Ir1 Li3 O4 (space group Cmmm) by r²SCAN => volume 9.0 Å3/atom
(1-11)-oriented F5 Rb1 Sb1 surface (space group P1) by r²SCAN+rVV10 => γ_surf 0.24 J/m²